Simulation summary

Task: estimate the DFT-PBEsol result for a (001) superlattice of perovskite SrTiO3 and SrZrO3 (2 and 2 cation planes in turn, stress-free) (remark: not checked against measurements).
Answer: energy relative to 0.5 perovskite SrTiO3 + 0.5 perovskite SrZrO3 57.9 meV per formula unit